WC-type VN [P-6m2] by DFT (r2SCAN) → bulk modulus 358 GPa [expt.: VN (B1, Fm-3m): bulk modulus 268 GPa (film on MgO substrate, may not reflect bulk value)]
Sc$_{5}$WRu$_{6}$ [No. 65] by DFT (r2SCAN) → bulk modulus 175 GPa
ordered Mg$_{0.25}$Zn$_{0.75}$Te [No. 215] by r2SCAN+rVV10 → bulk modulus 48 GPa
AuSi [No. 194] by DFT (r2SCAN) → bulk modulus 116 GPa
LaNiTeO6 [C2] by DFT (r2SCAN) → bulk modulus 144 GPa
ZrNb$_{5}$C$_{6}$ [No. 12] by DFT (r2SCAN) → bulk modulus 298 GPa
Sc$_{3}$SbTe$_{3}$ [No. 221] by DFT (r2SCAN) → bulk modulus 60 GPa
MgCdTe2 [R3m] by r2SCAN+rVV10 → bulk modulus 40 GPa